{"compound": "hexagonal NiSrO3", "method": "r2SCAN", "crystal density [g/cm³]": 5.44, "signed distance to the hull of all other phases (positive above) [meV/atom]": 17, "energy of cohesion [eV/atom]": 4.93}
{"compound": "NaMoO2", "space_group": "C2/m", "method": "r2SCAN", "crystal density [g/cm³]": 5.62, "signed distance to the hull of all other phases (positive above) [meV/atom]": 133, "energy of cohesion [eV/atom]": 4.92}